PBEsol on HSE06 geometries gives a C-on-O substitution paired with a N-on-O substitution in monoclinic ZrO2 (charge +2, spin 1/2, on the O site with 3 Zr at a mean 2.09 Å and the O site with 3 Zr at a mean 2.09 Å, about C1 symmetry, nucleus: Zr with 5 O at 2.06 to 2.18 Å, 1 N at 2.28 Å and 1 C at 2.29 Å, 2.29 Å from the atom with the most spin) (remark: hardly checked against measurements for such a metal; much of the isotropic part may be the PAW potential's error; the isotropic part is numerically unsure by about 3 MHz; the orbital term is left out, and may be large; the isotropic part lacks core polarization) an isotropic component of the ⁹¹Zr hyperfine tensor of 19.6 MHz.
PBEsol predicts that the band of the symmetric N-H stretch of weakly hydrogen-bonded NH2 bonded to Hf (one mode per cell) at the reacting site before the step N-H* + N-Hf(NH2)3* → (N)2Hf(NH2)2* + NH3 (earlier: HfCl4 binds at N-H and loses Cl as HCl, then NH3 replaces the grafted group's Cl with NH2, releasing HCl (three times)) on AlN(10-10) surface with each top-layer Al capped by one NH2 and each top-layer N by one H (in-plane cell area of 0.9 nm²) (remark: another conformer than in r2SCAN+rVV10) has an avg. bond length (stretching bonds) of 1.027 angstrom.